Calculated properties

crystal	space group	system	functional	remark	result
AsS3Sc4	I4/mmm	-	HSE	-	calculated band gap 0.00 eV
PdNi4	C2/m	-	LDA	-	density of states within about 0.2 eV of the Fermi level 1.709 states/eV per atom; spin polarisation near the Fermi level -79.90 %; largest spin moment on one atom 0.657 μB
InGaWO6	P-421m	-	GGA-PBEsol	-	hole mass (harmonic mean over directions) 1.851 m_e; shear modulus (Hill average) 84.73 GPa; Young's modulus (Hill average) 222.5 GPa; elastic constant C11 249.9 GPa; elastic constant C12 175.6 GPa
AlCoMoTi	F-43m	-	LDA	doubtful	shear modulus (Hill average) 36.70 GPa; Young's modulus (Hill average) 103.0 GPa; elastic constant C11 201.7 GPa; elastic constant C12 162.8 GPa; elastic constant C44 56.11 GPa; Poisson's ratio (Hill average) 0.402
C4CrHfTi2	C2/m	(010) surface plane, film thickness 7.7 Å	r²SCAN	-	magnetic moment 0.15 μB per atom
Mo3S2Se8W2	-	bismuth-for-molybdenum substitution (site 3 of 3) in a sheet, 1/6 substitution	GGA-PBEsol	-	work function 4.93 eV
Hf4PdPt	P4/mmm	-	r²SCAN	-	density of states within about 0.4 eV of the Fermi level 0.574 states/eV per atom
Nb2Mo3	R-3m	neutral B interstitial, 35-atom cell	GAM	-	density of states within about 0.4 eV of the Fermi level 0.560 states/eV per atom
O5VY2	C2/c	-	GGA-PBEsol	-	largest spin moment on one atom 0.695 μB
HfPtAl	P-62c	Sc substituting for Hf, 1 in 12	r²SCAN	-	density of states within about 0.4 eV of the Fermi level 0.378 states/eV per atom
HgS2Te3Zn4	Cm	-	GGA-PBEsol	-	lowest optical phonon at the zone centre (negative if imaginary) 25.21 cm⁻¹
B1 ScSe	-	iodine-for-selenium substitution, 1/16 substitution	r²SCAN	-	lattice constant a 5.499 Å; mean distance from the doped site to its 6 nearest neighbours 2.988 Å; change in volume per atom 2.090 %
In7Pt3	Im-3m	copper-for-indium substitution (4-fold site), 1/28 substitution	HSE	doubtful	substitution energy 1.23 eV
Pt7V	I4/mmm	(100) surface plane, film thickness 3.9 Å	HSE	-	magnetic moment 0.05 μB per atom
Au2RhSc3	P4/mmm	(101) surface plane, film thickness 9.4 Å	HSE	-	work function 3.44 eV
Ag3Cu2	P4mm	(110) surface plane, film thickness 4.0 Å	r²SCAN	-	surface energy 1.17 J/m²
GaGeSbSe	-	gold-for-germanium substitution in a sheet, 1/9 substitution	HSE	doubtful	net spin moment of the cell 1 μB
La2Cu4Ge3As	P4mm	Si substituting for Ge (site 1 of 3), 1 in 9	PET-MAD-S 1.6 (machine-learned potential)	-	substitution energy -0.04 eV
AsK	P212121	(001) surface plane, film thickness 11.5 Å	WC	doubtful: it includes the strain energy of another functional's geometry	surface energy 0.23 J/m²
IrLu4O12Sc2	P1	-	GGA-PBEsol	doubtful: the gap is so narrow that the bands may be inverted	electron effective mass 1.42 electron masses
Ca2Cs3H8Rb	Amm2	-	r²SCAN	-	volume 22.9 Å³ per atom
InGa3Al4As8	C2	-	LDA	-	calculated widest gap near the Fermi level 0.792 eV; calculated gap between filled and empty levels 0.792 eV
Sc3Ru2Cu	P4/mmm	(110) surface, 4.5 Å film	r2SCAN+rVV10	-	surface energy 2.00 J/m²
Hf3Ta2NbC6	P-1	-	HSE	-	density of states within about 0.4 eV of the Fermi level 0.224 states/eV per atom
MgTe6Zn5	P3m1	gallium-for-zinc substitution (site 2 of 5), 1/15 substitution	HSE	-	calculated gap between filled and empty levels 0.000 eV
PtTe2	P-3m1	Sn substituting for Te, 2.78% Sn	HISS	-	density of states within about 0.4 eV of the Fermi level 0.202 states/eV per atom
AlRu3Ti2	P4/mmm	(110) surface plane, film thickness 8.6 Å	LDA	doubtful: it includes the strain energy of another functional's geometry	surface energy 2.86 J/m²
GeHfTa	I4/mmm	-	SOGGA	-	density of states within about 0.2 eV of the Fermi level 0.423 states/eV per atom
Ca2GaPd6	C2/m	-	HSE	-	density of states within about 0.2 eV of the Fermi level 0.247 states/eV per atom
BaSrAu3	Amm2	-	SG4	-	density of states within about 0.4 eV of the Fermi level 0.443 states/eV per atom
Ga4Al2PAs5	R3	Ge substituting for P, 1 in 4	r2SCAN+D3(BJ)-ATM+SOC	doubtful: it includes the strain energy of another functional's geometry	substitution energy 1.64 eV
CoRh	P4mm	(110) surface plane, film thickness 5.5 Å	HSE	-	calculated band gap 0.00 eV